HSE06 run on tetragonal SrGaSi [I4₁md, tetragonal], neutral C interstitial defect (Cᵢ), 30-atom simulation cell, with respect to the elemental phases (remark: doubtful: it includes the strain energy of another functional's geometry) finished: defect formation energy = 2.05 eV
r2SCAN run on (110) tetragonal RhCo₃ surface [P4/mmm, tetragonal], 5.4 Å thick (remark: doubtful: it includes the strain energy of another functional's geometry) finished: surface energy = 2.31 J/m²
MACE-MPA-0 (machine-learned potential) run on (100) tetragonal BaZrN₂ surface [P4/nmm, tetragonal], 6.2 Å thick finished: surface energy = 1.04 J/m²
PET-OMAD-S (machine-learned potential) run on monoclinic Pb₅SSe₃Te [Cm, monoclinic] finished: lowest optical phonon at the zone centre (negative if imaginary) = 31.08 cm⁻¹